MACE-MPA-0 (machine-learned potential) predicts that NbMnGa (P6$_3$/mmc) has a formation enthalpy of -0.2 eV per atom.